RPBE//r2SCAN+rVV10 run on α-cristobalite SiO₂(101) terminated by 4.9 non-geminal single silanol groups per nm², reaction O-MoCl4* + H2O + H2O → O-MoCl3(OH)* + HCl + H2O (co-reactant's ligand exchange; following O-H* + MoCl5 → O-MoCl4* + HCl; the grafted Mo is bonded to one O of the surface), 1.63 nm² supercell (remark: not checked against measurements) finished: coadsorption energy of the two molecules prior to reaction (negative when bound) = -0.55 eV, reaction energy with both reactants and products at infinite separation = 0.05 eV, reaction energy to the adsorbed product state, referenced to the separated reactants, before desorption = 0.16 eV, total desorption energy of the two gaseous products = -0.11 eV
r2SCAN+rVV10 run on Si(111), with one H on each top Si atom, etch step (*Si)SiI3 + HF(g) + H2O(g) → *SiH + H2O(g) + SiI3F(g) (HF breaking the last Si-Si back bond, with H2O as the proton's relay), 1.15 nm² cell (remark: not checked against measurements) finished: coadsorption energy E_coads of both reactant molecules (negative = bound) = -0.84 eV, E_rxn (non-interacting products minus non-interacting reactants) = -0.92 eV, E(adsorbed products) − E(separated reactants) = -1.44 eV, total desorption energy of the two gaseous products = 0.51 eV